DFT results

r²SCAN+rVV10 gives the etch step (*Cl)2(*O)3AlCl → the surface without it + AlCl3(g) (AlCl3 leaving; once the site has reacted with 3 HCl) on pristine α-Al$_{2}$O$_{3}$(0001) (lateral cell area of 1.37 nm²) (remark: the saddle covers only part of the step) a Al-O distance at the transition state (a bond that the reaction breaks, shortest of 3) of 1.77 Å, a Al-O distance at the transition state (a bond that the reaction breaks, longest of 3) of 3.14 Å, a Cl-Al distance at the transition state (a bond that the reaction breaks, shorter of two) of 3.26 Å, a Cl-Al distance at the transition state (a bond that the reaction breaks, longer of two) of 4.03 Å and a lower bound on the transition state's imaginary frequency of 73 cm-1.